Calculated properties

Compound	Space group	Case	Functional	Lowest of the three local vibrational mode energies of N (host atoms fixed) [meV]	N vibrational energy ħω (middle of three modes, frozen host lattice) [meV]	Highest of the three localised-mode energies of nitrogen (frozen host) [meV]
hexagonal AlTi$_2$C	P6$_3$/mmc, #194	nitrogen trapped by the titanium vacancy, N with 2 Al and 2 Ti neighbors, one Al having left its site to become an antisite on the Ti sublattice	r²SCAN	42	51	66